Compound & Case & Functional & Remark & E$_{onset}$ (O K-edge, σ = 0.25 Mb) [eV] & Centroid energy of the O K-edge absorption spectrum between 528 and 548 eV [eV] & O K-edge XAS peak position (1st of 3 peaks) [eV] & O K-edge XAS peak position (peak 2 of 3) [eV] & Energy of the 3rd of 3 peaks in the O K-edge XAS spectrum [eV] \\
\hline
a-InGaZnO$_4$ (cooling rate 3 K/ps) & O atom (neighbours Ga at 1.89 Å (which has 5 O), Zn at 1.95 Å (4 O), In at 2.16 Å (6 O)), defect-free, melt-quenched sample 8, broadened by 1 eV, energy scale aligned to the experimental peak of ZnO & r2SCAN with a full core hole & such values missed their lab check; a learned potential made the glass & 531.99 & 538.71 & 533.6 & 536.4 & 546.4 \\
amorphous In-Ga-Zn oxide (In:Ga:Zn = 1:3:2) & O atom (neighbours Ga at 1.84 Å (which has 4 O), Zn at 1.90 Å (4 O), Zn at 1.91 Å (4 O); 3.25 Å from the defect) at an O vacancy (charge 0; the missing O was bonded to 2 In and 1 Ga; nearest metals In at 1.3 Å, In at 1.8 Å, Ga at 2.9 Å, Zn at 3.3 Å and Zn at 3.5 Å), 1 eV broadening, energy scale calibrated to ZnO's measured peak & r2SCAN with half a core hole & such values missed their lab check; a learned potential made the glass & 532.64 & 539.15 & 535.9 & 537.8 & 543.3 \\